Simulation summary

[SevenNet-0 (machine-learned potential)] Mn3CuZn4 in Im-3m, -2% biaxial strain in the (111) plane: energy relative to the unstrained cell = 5.151 meV/atom, mean in-plane stress, positive in tension = -2.909 GPa
[PET-MAD-S 1.6 (machine-learned potential)] ordered YSc0.5In0.5N2 in R3m, (0001)-plane biaxial strain: -4.5%: energy relative to the unstrained cell = 70.47 meV/atom, mean in-plane stress, positive in tension = -20.18 GPa